Simulation summary

Crystal	Space group	System	Functional	Remark	Highest phonon wavenumber at q = 0 (without LO–TO splitting) [cm^-1]
B19 AuTi	Pmma	+1.5% biaxial strain in the (001) plane, other dimensions held	EAM (force field)	without LO-TO splitting	196
NaSrScF6	P312	-	DFT-PBEsol	doubtful: two programs disagree under PBEsol; without LO-TO splitting	499
TiMo2	Cmcm	-	PET-OMAD-S (machine-learned potential)	without LO-TO splitting	284
NiIrV6	Pm-3	-	MACE-MPA-0 (machine-learned potential)	without LO-TO splitting	204
Ti3SnO8	P-43m	-	DFT (r2SCAN)	without LO-TO splitting	785
InCo3N	Pm-3m	-	DFT-PBEsol	without LO-TO splitting	527
YLaIn4	F-43m	-	HSEsol	without LO-TO splitting	209
BaAu2Ga2	I4/mmm	+2.25% uniaxial strain along [001], other dimensions held	DFT-PBEsol	without LO-TO splitting	159
Bi2Si2O7	C2/m	-	DFT (r2SCAN)	without LO-TO splitting	1050
B2 titanium aluminide	-	-	optB86b-vdW	without LO-TO splitting	316
orthorhombic barium indate	-	+2.4% uniaxial strain along [100]	DFT-PBEsol	without LO-TO splitting	645
Pt2CoAl3	P4/mmm	-0.75% uniaxial strain along [110]	hybrid DFT (HSE06)	without LO-TO splitting	390
ordered Mg0.4Hg0.6Se0.6Te0.4	R3m	+3% biaxial strain in the (0001) plane	N12	without LO-TO splitting	300
Sr2GaSn	Amm2	-	DFT-PBEsol	without LO-TO splitting	163
Pt3Cd	Pm-3m	+0.8% biaxial strain in the (001) plane	DFT (LDA)	without LO-TO splitting	204
WHf	Fd-3m	-	DFT-PBEsol	without LO-TO splitting	166